compound  symmetry  system  theory  remark  result
Zr4Zn2InGa  Cmmm  -  r2SCAN  doubtful: it includes the strain energy of another functional's geometry  ΔE_mix vs. I4/mmm Zr₂ZnIn and I4/mmm Zr₂ZnGa 10.41 meV atom⁻¹
Zr2NbTe6  C2/m  sheet, 2 layers  r2SCAN  -  theoretical energy band gap 0.00 eV
tetragonal Ag₂CaS₄Sn(1 0 0) surface  I4̄2m  12.2 Å thick layer  optB88-vdW  doubtful: it includes the strain energy of another functional's geometry  surface energy γ 0.78 J/m²
PbOsO3  I41/amd  neutral Pb vacancy, 40-atom cell  r2SCAN+SOC  -  DOS within ~0.4 eV of EF 0.532 states/eV per atom
tetragonal Se₅Sr₄Y  I4/m  Zr on the Sr site (Zr_Sr), 1/16 substitution  r2SCAN  -  lattice parameter along the a axis 9.645 Å; lattice parameter c 6.113 Å; average distance from the dopant site to its 6 nearest neighbors 2.941 Å; change in cell volume per atom -1.965 %
tetragonal HfSi₂Ta₂Zr(1 0 0) surface  I4mm  7.6 Å thick layer  r2SCAN+SOC  -  work function Φ 4.15 eV
tetragonal GeSc(0 0 1) surface  I4₁/amd  10.0 Å thick layer  HSE06  -  work function Φ 2.79 eV
CaIrSn  P-62m  (10-10) surface, 6.2 Å film  r2SCAN  -  surface energy γ 1.13 J/m²
monoclinic BGaIn₂P₄  Pm  neutral Ga on the In site (Ga_In) (site 1 of 2), 32-atom host supercell, chemical potentials taken from the elemental phases  r2SCAN+D4  -  defect formation energy -0.56 eV
tetragonal Ag₄Al₃Ca₂Mg  P4̄m2  -  MS-PBEl  doubtful: it includes the strain energy of another functional's geometry  formation enthalpy -0.28 eV/atom
hexagonal As₄MgRu₆  P6̄m2  neutral vacancy on the Ru sublattice (V_Ru) (11-fold site), 33-atom simulation cell  HSE06  -  DOS within ~0.4 eV of EF 0.421 states/eV per atom
Nb2Cu  -  (101) film, about 8 Å thick  r2SCAN  -  work function Φ 4.15 eV
tetragonal CoNi₂W  I4̄m2  neutral vacancy on the Co sublattice (V_Co), 32-atom simulation cell  r2SCAN  -  average displacement of first-nearest-neighbor atoms away from the defect site -0.022 Å; displacement d_max of the most displaced host atom 0.053 Å
rhombohedral KRhSe₂  R3m  Mn on the Rh site (Mn_Rh), 14.3% Mn doping  optB88-vdW  -  M_tot per cell 4 Bohr magnetons; largest local magnetic moment (spin contribution) 3.783 Bohr magnetons
monoclinic AlGa₂N₄Sc  Pm  -  rSCAN  doubtful  hole eff. mass (directional harmonic avg.) 0.659 m0
tetragonal CuNb₅Pt₄  P4/mmm  neutral vacancy on the Nb sublattice (V_Nb) (site 3 of 3), 40-atom simulation cell  r2SCAN+SOC  doubtful  DOS within ~0.4 eV of EF 0.708 states/eV per atom
rhombohedral InLaNi₂  R3̄m  -  SevenNet-0 (machine-learned potential)  -  lowest ω_opt(Γ) (< 0 if imaginary) 67.67 cm⁻¹
Ba2AgAuSb2  P-6m2  Ge substituting for Sb (next to 3 Ag), 1 in 8  r2SCAN+SOC  -  substitutional energy 1.42 eV
monoclinic HfMo₄O₁₆Zr  Pm  -  r2SCAN  -  V/N 18.0 Å³ per atom
NaBaAgSnSe4  I-4  (100) surface, 3.7 Å film  optB88-vdW  -  ionization energy 5.93 eV
tetragonal NaSe₂  I4̄2d  Mg on the Na site (Mg_Na) (site 1 of 2), 1/16 substitution  HSE06  -  theoretical HOMO-LUMO energy gap ΔEHL 0.000 eV
V5Ru3  Cmmm  -  PBEsol  -  V/N 13.0 Å³ per atom
Pb3Hf2SnO9  P3m1  Au substituting for Pb (site 3 of 3), 1 in 9  LDA  doubtful: it includes the strain energy of another functional's geometry  substitutional energy 4.55 eV
Cs2CeI6  Fm-3m  (111) surface, 13.6 Å film  PBEsol  -  electron affinity 4.93 eV
CuSn4  Ccce  -  r2SCAN-L  -  DOS within ~0.4 eV of EF 0.445 states/eV per atom
PtSe₄V  -  sheet  r2SCAN  -  largest local magnetic moment (spin contribution) 1.285 Bohr magnetons
PdTi₂  -  (101) film, roughly 12 Å in thickness, outermost Ti sites occupied by Mg  HISS  -  work function Φ 3.28 eV
orthorhombic Ag₂Al₂Cu  Imm2  -  BEEF-vdW  -  DOS within ~0.4 eV of EF 0.305 states/eV per atom
Al₃Dy  -  (111) film, thickness ≈ 7 Å  PBEsol  -  DOS within ~0.2 eV of EF 2.150 states/eV per atom; largest local magnetic moment (spin contribution) 4.799 Bohr magnetons
orthorhombic MgNiSn₂  Cmmm  -  PBEsol  -  polycrystalline transverse sound velocity 2.412 km s⁻¹; θD from the mean sound velocity 290.7 K
La8SbP3Te4  R-3m  Se substituting for P, 1 in 6  r2SCAN  -  substitutional energy -0.72 eV
monoclinic BiCoLa₄Sn  P2₁/m  neutral vacancy on the La sublattice (V_La) (next to 2 Bi, 1 Co, 4 La and 3 Sn), 28-atom host supercell, chemical potentials taken from the elemental phases  HSE06  doubtful: it includes the strain energy of another functional's geometry  defect formation energy 3.27 eV